DFT-PBEsol gives a Se_{i}^0 center in Zn6SSe2Te3 (space group #6) (relative to the pure elements, supercell of 24 atoms) an E_form of 1.6 eV.

DFT-PBEsol gives an O_{i}^0 center in Sr3Ca2Sb3 (space group #193) (relative to the pure elements, supercell of 32 atoms) an E_form of -5.1 eV.

PET-OMat-S+D3(BJ) (machine-learned potential) predicts that a V_{S}^0 center (next to 1 Al, 1 Ga and 1 In) in InGa2AlS6 (space group #15) (relative to the pure elements, supercell of 40 atoms) has an E_form of 2.2 eV.

DFT (LDA) gives a Cd_{Mg}^0 center (site 2 of 3) in Mg3Cd3S5Se (space group #6) (relative to the pure elements, supercell of 24 atoms) (remark: doubtful: it includes the strain energy of another functional's geometry) an E_form of 1.5 eV.

PBEsol+D3(BJ) gives a V_{Na}^0 center (site 2 of 2) in Na2BiInSe4 (space group #10) (relative to the pure elements, supercell of 32 atoms) (remark: doubtful: it includes the strain energy of another functional's geometry) an E_form of 3.2 eV.

DFT-r2SCAN gives a Ge_{i}^0 center in PtGeTe (space group #198) (relative to the pure elements, supercell of 24 atoms) an E_form of 3.5 eV.

DFT-PBEsol predicts that a C_{Si}^0 center (site 1 of 6) in NbSi3C4 (space group #6) (relative to the pure elements, supercell of 32 atoms) has an E_form of 4.5 eV.

DFT-PBEsol predicts that a V_{Sr}^0 center in Sr2Pd6BSi (space group #12) (relative to the pure elements, supercell of 30 atoms) has an E_form of 3.6 eV.

rVV10 predicts that a neutral H vacancy (site 3 of 4) in AgCN4H4 (space group P-1) (40-atom cell, from the pure elements) has an E_form of 1.9 eV.

SevenNet-0 (machine-learned potential) predicts that an As_{P}^0 center in Nb3As2P (space group #44) (relative to the pure elements, supercell of 36 atoms) has an E_form of 0.8 eV.

DFT-r2SCAN predicts that a H_{i}^0 center in Ti2VO6 (space group #136) (relative to the pure elements, supercell of 36 atoms) has an E_form of 1.3 eV.

r2SCAN+SOC predicts that a V_{S}^0 center (site 1 of 2) in BaHf4S8 (space group #166) (relative to the pure elements, supercell of 26 atoms) (remark: doubtful: it includes the strain energy of another functional's geometry) has an E_form of 4.5 eV.

PET-OMat-S (machine-learned potential) gives a V_{Hg}^0 center (site 2 of 2) in HgZn2S3 (space group #146) (relative to the pure elements, supercell of 24 atoms) an E_form of 2.5 eV.

DFT-r2SCAN gives a V_{Al}^0 center in La3CuAl3Si2 (space group #157) (relative to the pure elements, supercell of 27 atoms) an E_form of 1.2 eV.

r2SCAN-L predicts that a neutral P vacancy (next to 4 In) in In2AlPSb2 (space group P3m1) (48-atom cell, from the pure elements) (remark: doubtful: it includes the strain energy of another functional's geometry) has an E_form of 1.8 eV.

DFT-PBEsol predicts that a Fe_{Al}^0 center (next to 10 Fe) in Fe10GaAl5 (space group #5) (relative to the pure elements, supercell of 32 atoms) has an E_form of 1.0 eV.